First-principles data

Task: estimate the r2SCAN+U result for Li3Ni2RuO6 [C2/m].
Answer: net magnetic moment μ 0.00 μB per atom

Q: What does r2SCAN+rVV10 give for CuCr(NH₃)₄O₄ [C2/c, No. 15]?
A: The net magnetic moment μ is 0.00 μB per atom.

Task: estimate the r²SCAN result for Sc₂Mg₃Ag [Pmm2, No. 25].
Answer: net magnetic moment μ 0.14 μB per atom

Task: estimate the r²SCAN result for AgIrO4 [P-1].
Answer: net magnetic moment μ 0.00 μB per atom